- hexagonal Ga₄InSn in P6/mmm, #191: DFT-r2SCAN mean Bader charge (In) 0.32 e, mean Bader charge (Ga) -0.13 e, mean Bader charge (Sn) 0.20 e
- orthorhombic Br₄CsK₂Li in Cmcm, #63: r2SCAN+rVV10 mean Bader charge (Cs) 0.85 e, mean Bader charge (K) 0.83 e, mean Bader charge (Li) 0.90 e, mean Bader charge (Br) -0.85 e
- orthorhombic GaLa₂Zn₃ in Fmmm, #69: DFT-r2SCAN mean Bader charge (La) 1.42 e, mean Bader charge (Zn) -0.62 e, mean Bader charge (Ga) -0.98 e
- hexagonal Cs₂Ge₃O₉Zr in P6₃/m, #176: DFT-r2SCAN mean Bader charge (Cs) 0.89 e, mean Bader charge (Zr) 2.78 e, mean Bader charge (Ge) 2.48 e, mean Bader charge (O) -1.33 e
- triclinic I₆InNaRb in P1, #1: r2SCAN+rVV10 mean Bader charge (Rb) 0.85 e, mean Bader charge (Na) 0.88 e, mean Bader charge (In) 1.15 e, mean Bader charge (I) -0.48 e
- orthorhombic Cu₂O₅Sr₂ in Ima2, #46: DFT-r2SCAN mean Bader charge (Sr) 1.61 e, mean Bader charge (Cu) 1.27 e, mean Bader charge (O) -1.15 e
- tetragonal Ca₂H₇Rb₃ in I4/mmm, #139: DFT-r2SCAN mean Bader charge (Rb) 0.79 e, mean Bader charge (Ca) 1.50 e, mean Bader charge (H) -0.77 e
- orthorhombic RhSi₃Y₃ in Pnma, #62: DFT-r2SCAN mean Bader charge (Y) 1.57 e, mean Bader charge (Rh) -1.28 e, mean Bader charge (Si) -1.14 e
- cubic Cl₃Li₁₃N₁₀P₄ in Fm-3m, #225: DFT-r2SCAN mean Bader charge (Li) 0.90 e, mean Bader charge (P) 3.53 e, mean Bader charge (N) -2.29 e, mean Bader charge (Cl) -0.93 e
- tetragonal Mg₄NiPt₅ in P4/mmm, #123: DFT-r2SCAN mean Bader charge (Mg) 1.62 e, mean Bader charge (Ni) 0.47 e, mean Bader charge (Pt) -1.39 e
- rhombohedral IrNi₂Rh₂ in R-3m, #166: DFT-r2SCAN mean Bader charge (Ni) 0.09 e, mean Bader charge (Rh) -0.06 e, mean Bader charge (Ir) -0.07 e
- tetragonal BInIrNi₂ in P4/mmm, #123: DFT-r2SCAN mean Bader charge (Ni) 0.07 e, mean Bader charge (Ir) -0.76 e, mean Bader charge (In) 0.81 e, mean Bader charge (B) -0.19 e